Calculated properties

At the optB88-vdW//rev-vdW-DF2 level, SiF3I_ad → SiF2I_ad + F_ad on δ-Ni2Si (100) (Ni-terminated, axes b < a < c) (remark: the same calculation in rev-vdW-DF2 missed its lab check; DFT didn't follow the whole path) shows a forward barrier Ea,fwd, referenced to the adsorbed reactant of 0.85 eV and a transition-state energy referenced to the vapor-phase reactant of 0.01 eV.